Calculated properties

CrCo2B4 (space group Immm, no. 71) by r2SCAN => computed E_g 0.0 eV
Ag7Al3 (space group Amm2, no. 38), (011) facet by r2SCAN => E_surf 1.0 J/m2
olivine-type LiScSiO4, (010) facet by r2SCAN+rVV10 => E_surf 1.3 J/m2
ErPtGe (space group Pnma, no. 62) by r2SCAN with the coupling to phonons => electronic heat capacity coefficient γ_el (r2SCAN functional) 3.96 mJ/(mol K²)
TiTa4B6 (space group Cmmm) by r2SCAN => shear modulus 235 GPa, E-modulus 556 GPa
Li2PdGe (space group F-43m, no. 216) by r2SCAN => net spin moment 0.0 Bohr magnetons per atom
SrMg2F6 (space group P-31m, no. 162) by r2SCAN => lattice thermal conductivity along the a axis at 300 K from the Boltzmann transport equation with r2SCAN 5.94 W/(m·K), κ_lat,b (300 K, BTE, r2SCAN) 5.94 W/(m·K), κ_L along c at 300 K (r2SCAN-BTE) 4.34 W/(m·K), phonon mean free path at which the normalized cumulative κ_L reaches 0.5 (BTE with r2SCAN, T = 300 K) 19.2 nm, r2SCAN-BTE orientationally averaged lattice thermal conductivity at 300 K in the isotopically pure limit 5.42 W/(m·K), 4ph scattering rate Γ_4ph normalised by the total rate for heat-carrying modes at 300 K (BTE with r2SCAN force constants) 8.0 %
Tm(SeO3)F (space group P21/c, no. 14) by PBEsol => PBEsol band gap excluding f states (at the Hubbard-I valence) 4.3 eV
TiV3 (space group Fm-3m, no. 225) by r2SCAN => net spin moment 0.2 Bohr magnetons per atom
LuBiO3 (space group R3c, no. 161) by Boltzmann equation in r2SCAN => relative coherence contribution to the lattice thermal conductivity at 300 K (BTE, r2SCAN) 10.60 %, κ_L anisotropy (max/min) at 300 K from the r²SCAN phonon BTE 1.01, smallest principal value of the lattice thermal conductivity tensor at 300 K calculated with the r²SCAN functional 3.47 W/(m·K), ⟨Γ/ω⟩ (phonon BTE, r2SCAN, 300 K) 4.10 %, mean κ_lat at T = 300 K obtained by solving the phonon Boltzmann equation with r2SCAN force constants 3.48 W/(m·K)
Hf2AgN (space group P63/mmc), temperature: 300 by HSE06 (remark: without scattering by electrons; metallic, and in good metals electrons carry most of the heat; the lattice part leaves out scattering by electrons, so may be too high) => largest eigenvalue of the κ_l tensor at 300 K (HSE06 + BTE) 9.91 W/(m·K), Tr(κ_L)/3 of the isotope-pure crystal at 300 K from the phonon Boltzmann equation with HSE06 8.05 W/(m·K), κ_ph(300 K) along a from HSE06 Boltzmann transport calculations 9.91 W/(m·K), κ_lat along the b axis at 300 K from the phonon Boltzmann equation in HSE06 9.91 W/(m·K), phonon thermal conductivity along c at 300 K from Boltzmann transport calculations with the HSE06 hybrid functional 3.90 W/(m·K)
Ti2ZnN (space group Cmcm, no. 63) by r2SCAN, from the optical spectrum => Drude plasma energy ħω_p 3.08 eV
ScFeAl (space group Amm2, no. 38) by r2SCAN => width of the hyperbolic energy window 0.00 eV, CIELAB chroma 6, lightness L* 79, CIELAB red–green component 0.00, b* 6, smallest principal value of ħω_p 2.18 eV
ScWO4 (space group Cmmm, no. 65), temperature: 300, mass of: W, mass: 98.0 by Boltzmann equation in r2SCAN+U, with W's mass set to 98 (remark: without scattering by spins) => average lattice thermal conductivity at 300 K (BTE, r2SCAN+U) with the atomic mass of one element changed 22.06 W/(m·K), κ_L along the highest-κ_L direction with one element's mass modified (BTE, r²SCAN+U, 300 K) 31.82 W/(m·K), minimum over directions of the lattice thermal conductivity κ_l at 300 K from r2SCAN+U Boltzmann transport with mass substitution on one element 15.23 W/(m·K), κ_L,max/κ_L,min at 300 K with the mass of one element modified (r²SCAN+U, BTE) 2.09, average isotopically pure lattice thermal conductivity at 300 K (BTE, r2SCAN+U, atomic mass of one element modified) 22.13 W/(m·K), a-axis phonon thermal conductivity κ_ph at T = 300 K (Boltzmann transport, r2SCAN with Hubbard U, one element's mass artificially changed) 19.14 W/(m·K)
Sr2PtZn3 (space group Fmmm) by r2SCAN => D_calc 6.49 g cm⁻³, energy relative to competing phases 23 meV per atom, energy of cohesion 2.77 eV atom⁻¹, density of states at the Fermi energy 0.45 per eV per atom
LiMgAsO4 (space group Pnma) by r2SCAN+U => net spin moment 0.0 Bohr magnetons per atom